Simulation summary

| crystal | space group | case | theory | remark | result |
|---|---|---|---|---|---|
| monoclinic Li2BiSbTe4 | P2/m, #10 | neutral antimony-on-bismuth antisite defect, 32 atoms/cell | r2SCAN | - | mean outward NN displacement Δr around the defect -0.052 angstrom; maximum change in position of a host atom 0.058 angstrom |
| Fe15Ni | Pm-3m | neutral Fe vacancy (site 4 of 4), 32-atom cell | r2SCAN+rVV10 | - | average DOS within approximately ±0.4 eV of the Fermi level 0.622 states/eV per atom; degree of spin polarisation around EF -55.74 %; largest local spin magnetic moment μ_spin 2.943 Bohr magnetons |
| monoclinic Rb2PdHg2Cl8 | C2/m, #12 | neutral mercury-on-rubidium antisite defect, 26 atoms/cell | HSE06 | - | calculated maximum bandgap in the neighbourhood of the Fermi energy 1.067 eV; calculated energy separation between the highest filled and lowest empty states 1.067 eV; total magnetic moment per cell 1 Bohr magnetons; largest local spin magnetic moment μ_spin 0.477 Bohr magnetons |
| monoclinic Al2PN | Cm, #8 | - | PBEsol | - | frequency of the lowest Γ-point optical mode (negative values denote imaginary frequencies) 137.7 1/cm; average ε∞ 7.682; polarization-averaged long-wavelength refractive index 2.772 |
| Y2FeRu3As2P2 | C2 | - | LDA | - | average DOS within approximately ±0.4 eV of the Fermi level 0.481 states/eV per atom |
| CrMoPt6 | P-6m2 | - | MACE-MPA-0 (machine-learned potential) | - | Hill-averaged shear modulus GH 91.55 GPa; polycrystalline Young's modulus (Hill) 243.6 GPa; ω_max(Γ) of the simulation cell 179.3 1/cm; excess enthalpy over a mechanical mixture of P63/mmc MoPt3 and P63/mmc CrPt3 13.58 meV/atom; ν (Hill average) 0.331; aggregate compressional wave velocity VP 4.473 km/s |
| rhombohedral Mg4Ag3Ge | R-3m, #166 | (11-20) face, d_slab = 11.6 Å | PBEsol | - | work function φ 4.0 eV |
| PtSbAs | P21/c | (001) surface, 6.3 Å film | r2SCAN | - | work function φ 5.0 eV |
| orthorhombic IrRu3O8 | Immm, #71 | - | MACE-MPA-0 (machine-learned potential) | - | transverse sound velocity vt of the polycrystalline aggregate 3.164 km/s; elastic-constant Debye temperature TD 476.6 K |
| tetragonal Hf2In4Ga | P4/mbm, #127 | (1 0 0) face, d_slab = 10.0 Å | PBEsol | - | work function φ 3.9 eV |
| CsCl-type PdIn | - | substitutional rhodium impurity at the indium site, x_Rh = 12.5% | r2SCAN | - | lattice constant a 3.240 angstrom; average distance from the dopant site to its 8 nearest neighbors 2.813 angstrom; ΔV/V (per-atom volumes) -2.457 % |
| monoclinic Cd5HgSe4Te2 | Cm, #8 | neutral selenium-on-tellurium antisite defect (next to 4 Cd), supercell size: 36 atoms, reference: pure elements | SCAN+rVV10 | doubtful: it includes the strain energy of another functional's geometry | formation enthalpy -0.4 eV |
| PdNi4 | - | (110) film, t_film ≈ 9 Å, surface ∥ parent {100}_cubic | r2SCAN | - | average DOS within approximately ±0.2 eV of the Fermi level 1.235 states/eV per atom; degree of spin polarisation around EF -75.68 %; largest local spin magnetic moment μ_spin 0.879 Bohr magnetons |
| tetragonal ZrNbN | P4/nmm, #129 | (1 0 0) face, d_slab = 8.2 Å | HSE06 | - | average DOS within approximately ±0.2 eV of the Fermi level 0.492 states/eV per atom |
| SrPt2Ge | P63/mmc | (10-10) surface, 7.5 Å film | WC | - | work function φ 3.2 eV |
| tetragonal AgCu4 | P4/mmm, #123 | - | HSE06 | doubtful: it includes the strain energy of another functional's geometry | ΔEf 0.1 eV per atom |
| orthorhombic La2Pt4InSi3 | C222, #21 | substitutional zinc impurity at the silicon site (4-fold site), substitution level 1/9 | PBEsol | - | ΔE_sub 0.3 eV |
| trigonal Mg2CdZn3S6 | P31m, #157 | - | mTASK | - | hole eff. mass (directional harmonic avg.) 0.664 m_e |
| Ca3Y | P4/nmm | neutral Ca vacancy (site 1 of 3), 32-atom cell | r2SCAN | - | average DOS within approximately ±0.4 eV of the Fermi level 1.219 states/eV per atom |
| orthorhombic TiNi2Cu | Pmmn, #59 | (0 0 1) face, d_slab = 4.4 Å | HSE06 | - | calculated band gap 0.0 eV |
| monoclinic CaRu2S5O | Cm, #8 | - | SevenNet-0 (machine-learned potential) | - | ΔEf -0.7 eV per atom |
| monoclinic CaTlI3 | P21/m, #11 | sheet, 3 layers thick | r2SCAN+rVV10 | - | electron effective mass m* 0.96 m_e |
| trigonal GaAlTeSe | P3m1, #156 | neutral vacant aluminum site (site 3 of 4), supercell size: 48 atoms, reference: pure elements | r2SCAN+D4 | doubtful: it includes the strain energy of another functional's geometry | formation enthalpy 2.3 eV |
| orthorhombic WMoSe2Te2 | Pmm2, #25 | substitutional antimony impurity at the tellurium site (next to 3 W), substitution level 1/8 | r2SCAN+D3(BJ) | - | ΔE_sub 1.4 eV |
| Zn10S2TeSe7 | C2 | middle pair | MACE-MPA-0 (machine-learned potential) | doubtful: the cell, or its vacuum, may be too small for this result | defect–defect interaction energy (negative if attractive) -0.021 eV |
| LaZnSi | I-4m2 | neutral La vacancy (next to 8 Si and 4 Zn), 30-atom cell, from the pure elements | PET-OMAD-S (machine-learned potential) | - | formation enthalpy 3.2 eV |
| trigonal Ga3BAs4 | P3m1, #156 | neutral hydrogen interstitial, 32 atoms/cell | PBEsol | - | average DOS within approximately ±0.4 eV of the Fermi level 0.106 states/eV per atom |
| orthorhombic K2MnI3Cl3 | Fmm2, #42 | - | N12 | - | V/N 33 Å³/atom |
| monoclinic V2MnBr6 | C2/m, #12 | sheet, 2 layers thick | rVV10 | not the ground state | ionization potential (IP) 4.8 eV |
| orthorhombic AlGa4Sb3Se3 | Pmm2, #25 | - | r2SCAN | - | V/N 28 Å³/atom |
| BaZn2AsSb | P4/nmm | (100) surface, 4.8 Å film | PET-OMAD-S (machine-learned potential) | - | surface energy σ 0.5 J m⁻² |
| tetragonal CoPdSi | P4/nmm, #129 | - | PET-OMat-S (machine-learned potential) | - | ΔEf -0.5 eV per atom |